Computed values

We ran r2SCAN+rVV10 on nonpolar layered hexagonal Al<sub>0.67</sub>Sc<sub>0.33</sub>N with its layers held flat and silicon substituting for 2.08% of the cations and carbon for 2.08% of the anions (relaxed lattice parameters and positions (zero stress), one Al<sub>31</sub>Sc<sub>16</sub>SiCN<sub>47</sub> SQS, no configurational averaging) and found that its volume per cation site is 21.81 Å³ and its c/a ratio is 1.257.
We ran r2SCAN+rVV10 on antipolar orthorhombic (Pbca) Hf0.5Zr0.5O2 with Y on 12.5% of the cation sites and compensating vacancies on 3.12% of the O sites (clamped to the polar phase's (111) plane at -2% biaxial strain, in its own lowest orientation, one quasi-random Hf14Zr14Y4O62 cell) and found that its volume per cation site is 33.40 Å³ and its mean in-plane stress (positive if tensile) is -7.0 GPa.
We ran r2SCAN+rVV10 on zinc blende Al<sub>0.67</sub>Sc<sub>0.33</sub>N co-doped with 8.33% Mg and 8.33% Si on the cation sites (relaxed lattice parameters and positions (zero stress), one Al<sub>24</sub>Sc<sub>16</sub>Si<sub>4</sub>Mg<sub>4</sub>N<sub>48</sub> SQS, no configurational averaging) and found that its volume per cation site is 23.37 Å³.
We ran r2SCAN+rVV10 on polar orthorhombic HfO<sub>2</sub> (space group 29) with cation-site La at 6.25% and compensating O vacancies on 1.56% of the O sublattice ((111) thin film, in-plane biaxial strain 0%, one Hf<sub>30</sub>La<sub>2</sub>O<sub>63</sub> quasirandom supercell, homogeneous ferroelectric switching along the polar/spacer layer-exchange path) (remark: another path to the same state is lower) and found that its volume per cation site (at the transition state) is 34.49 Å³ and its calculated band gap (at the transition state) is 4.1 eV.
We ran r2SCAN+rVV10 on polar orthorhombic (Pca21) Hf0.5Zr0.5O2 with Al on 3.12% of the cation sites and P on 3.12% of the cation sites (stress-free, one quasi-random Hf15Zr15AlPO64 cell, uniform polarization reversal through the tetragonal structure) (remark: the tetragonal structure is distorted) and found that its volume per cation site (at the transition state) is 33.45 Å³ and its calculated band gap (at the transition state) is 4.4 eV.
We ran r2SCAN+rVV10 on layered hexagonal (held flat) Al0.75Sc0.25N with Mg on 2.08% of the cation sites and Zr on 2.08% of the cation sites (stress-free, one quasi-random Al34Sc12ZrMgN48 cell) and found that its volume per cation site is 21.50 Å³ and its c/a ratio is 1.255.
When GaN:Li,Ti (2.08 and 4.17 cat%, respectively), layered hexagonal structure with the layers fixed flat (relaxed lattice parameters and positions (zero stress), one Ga<sub>45</sub>Ti<sub>2</sub>LiN<sub>48</sub> SQS, no configurational averaging) is calculated with r2SCAN+rVV10, the volume per cation site is 22.18 Å³ and the c/a ratio is 1.415.
We ran r2SCAN+rVV10 on B1-phase Zn<sub>0.67</sub>Mg<sub>0.33</sub>O with Zr occupying 4.17% of the cation sites and 4.17% of the cation sites vacant for charge compensation (relaxed lattice parameters and positions (zero stress), one Zn<sub>28</sub>Mg<sub>16</sub>Zr<sub>2</sub>O<sub>48</sub> SQS, no configurational averaging) and found that its volume per cation site is 19.26 Å³.
When antipolar orthorhombic Pbca Hf<sub>0.5</sub>Zr<sub>0.5</sub>O<sub>2</sub> with a strontium cation fraction of 3.12% and a compensating oxygen-vacancy concentration of 1.56% of O sites (Zr<sub>16</sub>Hf<sub>15</sub>SrO<sub>63</sub> SQS supercell, one configuration, matched to the polar phase's (111) plane at -3% biaxial strain, own lowest-energy orientation) is calculated with r2SCAN+rVV10, the volume per cation site is 32.51 Å³ and the mean in-plane stress (positive if tensile) is -11.5 GPa.
When polar orthorhombic (Pca21) Hf0.5Zr0.5O2 with Sr on 6.25% of the cation sites and Nb on 12.5% of the cation sites (stress-free, one quasi-random Hf13Zr13Nb4Sr2O64 cell, uniform polarization reversal with the polar and spacer layers swapping roles) is calculated with r2SCAN+rVV10 (remark: another path to the same state is lower), the volume per cation site (at the transition state) is 35.78 Å³ and the calculated band gap (at the transition state) is 3.6 eV.
When polar orthorhombic (Pca21) Hf0.5Zr0.5O2 with Ce on 6.25% of the cation sites ((001) film at +3% biaxial strain, one quasi-random Hf15Zr15Ce2O64 cell, uniform polarization reversal with oxygen crossing the cation planes, through Pbcm) is calculated with r2SCAN+rVV10, the volume per cation site (at the transition state) is 34.06 Å³ and the calculated band gap (at the transition state) is 1.8 eV.
We ran r2SCAN+rVV10 on Al<sub>0.67</sub>Sc<sub>0.33</sub>N with 16.7% cation-site Y doping in the layered-hexagonal (h-BN-type) phase, layers held planar (lattice-matched in plane to wurtzite (0001), biaxially strained by +2%, one SQS supercell (Al<sub>24</sub>Sc<sub>16</sub>Y<sub>8</sub>N<sub>48</sub>)) and found that its volume per cation site is 23.77 Å³, its c/a ratio is 1.312 and its mean in-plane stress (positive if tensile) is -7.1 GPa.
When antipolar orthorhombic (Pbca) HfO2 with Sc on 6.25% of the cation sites and compensating vacancies on 1.56% of the O sites (clamped to the polar phase's (001) plane at +1% biaxial strain, in its own lowest orientation, one quasi-random Hf30Sc2O63 cell) is calculated with r2SCAN+rVV10, the volume per cation site is 33.18 Å³ and the mean in-plane stress (positive if tensile) is 3.1 GPa.
When rock salt GaN with Mg on 12.5% of the cation sites and Sn on 12.5% of the cation sites (stress-free, one quasi-random Ga36Mg6Sn6N48 cell) is calculated with r2SCAN+rVV10, the volume per cation site is 19.56 Å³.
When NaCl-type AlN with 16.7% Ca and 16.7% Ge substitution on the cation sublattice (relaxed lattice parameters and positions (zero stress), one Al<sub>32</sub>Ca<sub>8</sub>Ge<sub>8</sub>N<sub>48</sub> SQS, no configurational averaging) is calculated with r2SCAN+rVV10, the volume per cation site is 19.07 Å³.
We ran r2SCAN+rVV10 on polar orthorhombic HfO<sub>2</sub> (space group 29) with cation-site Er at 6.25% and compensating O vacancies on 1.56% of the O sublattice ((001) thin film, in-plane biaxial strain 0%, one Hf<sub>30</sub>Er<sub>2</sub>O<sub>63</sub> quasirandom supercell, homogeneous ferroelectric switching along the polar/spacer layer-exchange path) (remark: 4f levels left out) and found that its volume per cation site (at the transition state) is 33.46 Å³ and its calculated band gap (at the transition state) is 4.3 eV.
When antipolar o-ZrO<sub>2</sub> (Pbca) doped with 3.12 cat.% Al and with H on 1.56% of the anion sites (relaxed lattice parameters and positions (zero stress), one Zr<sub>31</sub>AlO<sub>63</sub>H SQS, no configurational averaging) is calculated with r2SCAN+rVV10, the volume per cation site is 33.36 Å³.
We ran r2SCAN+rVV10 on Sr-doped wurtzite Zn<sub>0.67</sub>Mg<sub>0.33</sub>O with Sr on 4.17% of cation sites (fully relaxed, one Zn<sub>30</sub>Mg<sub>16</sub>Sr<sub>2</sub>O<sub>48</sub> SQS, lowest unconstrained polarization switching pathway found for 48 f.u.) and found that its volume per cation site (at the transition state) is 24.36 Å³, its c/a ratio (at the transition state) is 1.569 and its calculated band gap (at the transition state) is 2.1 eV.
We ran r2SCAN+rVV10 on NaCl-type ZnO with 8.33% Li and 8.33% B substitution on the cation sublattice (relaxed lattice parameters and positions (zero stress), one Zn<sub>40</sub>Li<sub>4</sub>B<sub>4</sub>O<sub>48</sub> SQS, no configurational averaging) and found that its volume per cation site is 19.19 Å³.
When Pca2₁ Hf<sub>0.5</sub>Zr<sub>0.5</sub>O<sub>2</sub> with Y on 6.25% and Ta on 6.25% of the cation sites ((001) film, in-plane biaxial strain -2%, a single quasi-random Hf<sub>14</sub>Zr<sub>14</sub>Y<sub>2</sub>Ta<sub>2</sub>O<sub>64</sub> configuration, best (lowest) unconstrained path found for reversing P in 32 f.u.) is calculated with r2SCAN+rVV10, the volume per cation site (at the transition state) is 32.88 Å³ and the calculated band gap (at the transition state) is 4.3 eV.
We ran r2SCAN+rVV10 on polar orthorhombic (Pca21) ZrO2 with La on 6.25% of the cation sites and F on 3.12% of the anion sites (stress-free, one quasi-random Zr30La2O62F2 cell, uniform polarization reversal with the polar and spacer layers swapping roles) and found that its volume per cation site (at the transition state) is 34.90 Å³ and its calculated band gap (at the transition state) is 4.6 eV.
We ran r2SCAN+rVV10 on polar orthorhombic (Pca21) HfO2 with uncompensated vacancies on 3.12% of the O sites ((111) film at 0% biaxial strain, Hf32O62 cell, uniform polarization reversal through the tetragonal structure) and found that its volume per cation site (at the transition state) is 33.03 Å³ and its calculated band gap (at the transition state) is 1.6 eV.
When Pca2₁ HfO<sub>2</sub> with La on 3.12% and P on 3.12% of the cation sites (stress-free, single Hf<sub>30</sub>LaPO<sub>64</sub> special quasirandom structure, collective polarization reversal through the nonpolar tetragonal intermediate) is calculated with r2SCAN+rVV10 (remark: the tetragonal structure is distorted), the volume per cation site (at the transition state) is 33.76 Å³ and the calculated band gap (at the transition state) is 4.8 eV.
When AlN:Ca,Ti (16.7 and 16.7 cat%, respectively), layered hexagonal structure with the layers fixed flat (lattice-matched in plane to wurtzite (0001), biaxially strained by -3%, one SQS supercell (Al<sub>32</sub>Ca<sub>8</sub>Ti<sub>8</sub>N<sub>48</sub>)) is calculated with r2SCAN+rVV10, the volume per cation site is 23.38 Å³, the c/a ratio is 1.723 and the mean in-plane stress (positive if tensile) is -17.3 GPa.
When Pca2₁ HfO<sub>2</sub> with Si on 6.25% and Ti on 6.25% of the cation sites (stress-free, single Hf<sub>28</sub>Si<sub>2</sub>Ti<sub>2</sub>O<sub>64</sub> special quasirandom structure, collective polarization reversal through the nonpolar tetragonal intermediate) is calculated with r2SCAN+rVV10 (remark: the polar phase is strongly distorted; the tetragonal structure is distorted), the volume per cation site (at the transition state) is 32.98 Å³ and the calculated band gap (at the transition state) is 3.5 eV.
We ran r2SCAN+rVV10 on polar Pca2₁ Hf<sub>0.5</sub>Zr<sub>0.5</sub>O<sub>2</sub> with anion-site N at 3.12% and charge-compensating O vacancies at 1.56% of the O sites ((111) film, +2% biaxial strain, Hf<sub>16</sub>Zr<sub>16</sub>O<sub>61</sub>N<sub>2</sub> SQS cell, homogeneous polarization switching via the tetragonal phase) and found that its volume per cation site (at the transition state) is 34.15 Å³ and its calculated band gap (at the transition state) is 3.8 eV.
When the polar Pca2₁ phase of HfO<sub>2</sub> with 12.5 cat.% Ti ((001) thin film, in-plane biaxial strain -2%, one Hf<sub>28</sub>Ti<sub>4</sub>O<sub>64</sub> quasirandom supercell, homogeneous ferroelectric switching along the Pbcm path in which O²⁻ penetrates the cation planes) is calculated with r2SCAN+rVV10, the volume per cation site (at the transition state) is 31.43 Å³ and the calculated band gap (at the transition state) is 3.4 eV.
We ran r2SCAN+rVV10 on polar orthorhombic ZrO<sub>2</sub> (space group 29) with cation-site Nd at 6.25% and compensating O vacancies on 1.56% of the O sublattice ((111) thin film, in-plane biaxial strain 0%, one Zr<sub>30</sub>Nd<sub>2</sub>O<sub>63</sub> quasirandom supercell, homogeneous ferroelectric switching along the polar/spacer layer-exchange path) (remark: 4f levels left out) and found that its volume per cation site (at the transition state) is 34.42 Å³ and its calculated band gap (at the transition state) is 4.0 eV.
We ran r2SCAN+rVV10 on Be-doped wurtzite Zn<sub>0.67</sub>Mg<sub>0.33</sub>O with Be on 4.17% of cation sites (no applied stress, one quasirandom Zn<sub>30</sub>Mg<sub>16</sub>Be<sub>2</sub>O<sub>48</sub> supercell, single-domain homogeneous reversal by way of the h-BN-type structure) and found that its volume per cation site (at the transition state) is 22.05 Å³, its c/a ratio (at the transition state) is 1.321 and its calculated band gap (at the transition state) is 2.1 eV.
When Pca2₁ HfO<sub>2</sub> with Al on 6.25% and W on 3.12% of the cation sites (stress-free boundary conditions, one quasirandom Hf<sub>29</sub>Al<sub>2</sub>WO<sub>64</sub> simulation cell, whole-cell polarization switching that swaps polar and spacer layers) is calculated with r2SCAN+rVV10, the volume per cation site (at the transition state) is 34.57 Å³ and the calculated band gap (at the transition state) is 3.2 eV.
We ran r2SCAN+rVV10 on Pbca HfO<sub>2</sub> doped with 3.12% Mg on the cation sublattice, with 1.56% charge-compensating plus 1.56% uncompensated vacancies on the O sublattice (relaxed lattice parameters and positions (zero stress), one Hf<sub>31</sub>MgO<sub>62</sub> SQS, no configurational averaging) and found that its volume per cation site is 32.78 Å³.
We ran r2SCAN+rVV10 on Pca2₁ HfO<sub>2</sub> with Ba on 3.12% and W on 3.12% of the cation sites (stress-free, single Hf<sub>30</sub>BaWO<sub>64</sub> special quasirandom structure, collective polarization reversal through the Pbcm intermediate with oxygen crossing the cation planes) and found that its volume per cation site (at the transition state) is 32.93 Å³ and its calculated band gap (at the transition state) is 2.5 eV.